crystal & space group & system & theory & remark & result \\
\hline
orthorhombic Pb3Pt2Sn5O20 (lead platinum tin oxide) & Cmmm & (100) facet & r2SCAN meta-GGA & - & surface formation energy 1.2 J m⁻² \\
cubic intermetallic Li2HfAl & F-43m & (110) facet & r2SCAN meta-GGA & perhaps lowered by a distortion & surface formation energy 0.8 J m⁻² \\
BaIrAs2 & Cmcm & - & DFT (PBEsol) & - & V/N 22 Å^3/atom \\
hexagonal CsTh6Ga2Al5Ge2Si9 & P-6m2 & - & r2SCAN meta-GGA & - & density 6.52 g/cm³; ΔE vs. competing phases 31 meV atom⁻¹; cohesive energy E_c 4.86 eV per atom; DOS at E_F 0.49 per eV per atom \\